DFT results

Sc2PdSb3 [P-4m2], +1.5% biaxial strain in the (001) plane, other dimensions held
functional: SevenNet-l3i5 (machine-learned potential)
remark: doubtful: it relaxed to a cell whose proportions differ from the given one's by over 8%
E(ε) − E(0): 6.526 meV atom⁻¹
avg. in-plane stress (+ = tension): 2.954 GPa

magnesium aluminum oxide [R3m], ε = -3.6% along [11-20], all other strain components zero
functional: r2SCAN
E(ε) − E(0): 15.26 meV atom⁻¹
σ_uniaxial (tensile > 0): -14.84 GPa